| crystal | symmetry | system | theory | remark | result | observed |
|---|---|---|---|---|---|---|
| Pt1 Ti1 Zr2 | Ama2 | lattice fixed to that of TiNb2Pt | r2SCAN meta-GGA | - | bulk resistivity at room temperature 56.3 μΩ cm | - |
| La4 Se3 Sn1 | I4/mmm | - | r2SCAN meta-GGA | without LO-TO splitting | highest phonon wavenumber at q = 0 (without LO–TO splitting) 171 1/cm | - |
| Hf1 Se3 | P21/m | under biaxial strain of -1% in the (001) plane | r2SCAN+D3(BJ) | without LO-TO splitting | highest phonon wavenumber at q = 0 (without LO–TO splitting) 291 1/cm | unstrained Hf1 Se3 (P21/m): highest zone-centre phonon 296 cm⁻¹ (Ag diatomic Se-Se stretch, Raman) |
| B3 O6 P1 | C2 | - | DFT-LDA | - | hole eff. mass (directional harmonic avg.) 3.861 m_0 | - |
| Ge1 Ni1 | P63/mmc | lattice fixed to that of NiSn | DFT (PBEsol) | - | total magnetic moment per atom 0.00 μB per atom | - |
| Al1 As1 Ga4 N4 | I-4m2 | at 20 GPa | rev-vdW-DF2 | - | density of electronic states g(E) within roughly 0.2 eV on either side of the Fermi level 0.079 states/eV per atom | - |
| Cu1 Ni1 Si2 Zr1 | I-4m2 | uniaxial [100] strain of -1.2% | r2SCAN meta-GGA | - | cell length c 9.952 Å; volumetric mass density 6.493 g/cm3; average nearest-neighbor distance ⟨dNN⟩ 2.404 Å; shortest center-to-vertex distance in the Si coordination polyhedron 2.285 Å; maximum first-shell Si–neighbour separation r_max 2.311 Å; average transverse strain 0.350 % | - |
| Cu1 I2 Li4 N1 | Immm | - | PBEsol+U | without LO-TO splitting | highest phonon wavenumber at q = 0 (without LO–TO splitting) 626 1/cm | - |
| Ga1 Ni1 Sr1 Zn1 | R3m | lattice fixed to that of SrAgZnGa | BEEF-vdW | - | density of electronic states g(E) within roughly 0.2 eV on either side of the Fermi level 0.664 states/eV per atom; mean Fermi velocity ⟨vF⟩ 4.084 10⁵ m/s | - |
| Al1 Cu2 Ir1 | F-43m | - | rSCAN | - | density of electronic states g(E) within roughly 0.2 eV on either side of the Fermi level 0.338 states/eV per atom; mean Fermi velocity ⟨vF⟩ 7.579 10⁵ m/s | - |
| Nb1 S1 Se1 | Pm | - | vdW-DF2 | - | calculated band gap 0.00 eV | - |
| Ru2GeSi | Fm-3m | - | DFT (PBEsol) | - | average volume per atom 12.9 A^3/atom | - |
| Fe1 V3 | Pm-3n | - | AM05 | - | enthalpy of formation -0.21 eV atom⁻¹ | - |
| Ba1 Ga4 Pt3 | P4/mmm | - | N12 | - | density of electronic states g(E) within roughly 0.2 eV on either side of the Fermi level 0.457 states/eV per atom | - |
| As1 In4 Sb3 | P3m1 | - | vdW-DF-cx | doubtful: it includes the strain energy of another functional's geometry | enthalpy of formation -0.04 eV atom⁻¹ | - |
| C1 N1 Nb1 Ti1 | P2/m | - | DFT (PBEsol) | - | compression modulus 305 GPa | - |
| As1 Ru1 Te1 | P21/c | strained +3.6% in shear between [100] and [010] | HSE06 hybrid DFT | - | lowest optical phonon frequency at Γ (imaginary shown as negative) 103.4 1/cm | - |
| Rb2 Te1 | P4/nmm | - | HSE06 hybrid DFT | - | volumetric mass density 3.434 g/cm3; average nearest-neighbor distance ⟨dNN⟩ 3.606 Å; cell parameter a 5.538 Å; cell length c 9.413 Å; average distance from the Rb site to the atoms in its nearest-neighbour shell 4.080 Å | Rb2 Te1 (phase not stated): density 3.62 g/cm³ (pycnometric) |
| L12 PtNi3 | - | biaxially strained by +2% in the (110) plane, cell otherwise fixed | HSE06 hybrid DFT | doubtful: the cells may be in different spin or electronic states, so their differences needn't come from the stated change | density of electronic states g(E) within roughly 0.2 eV on either side of the Fermi level 0.358 states/eV per atom; spin polarization near EF -62.67 %; largest single-site spin moment (m_max) 1.228 μB; strain energy per atom -50.27 meV atom⁻¹; average in-plane stress (tensile positive) 7.823 GPa | - |
| Ag2 Hf1 | P4/nmm | at 2.5 GPa | rev-vdW-DF2 | - | average volume per atom 18.4 A^3/atom | - |
| Sc3VRu4 | P4/mmm | - | DFT (PBEsol) | - | average volume per atom 15.1 A^3/atom | - |
| Ag1 Al4 Cu1 Ir2 | P4mm | - | r2SCAN meta-GGA | - | volumetric mass density 9.823 g/cm3; average nearest-neighbor distance ⟨dNN⟩ 2.594 Å; cell parameter a 2.944 Å; cell length c 12.94 Å; average distance from the Ag site to its 14 nearest neighbors 2.938 Å | - |
| As2 Hf1 | P4/nmm | - | DFT (PBEsol) | - | lowest optical phonon frequency at Γ (imaginary shown as negative) 62.45 1/cm | - |
| Ni1 Ru3 Sc2 | R-3m | - | LAK | doubtful: it includes the strain energy of another functional's geometry | enthalpy of formation -0.41 eV atom⁻¹ | - |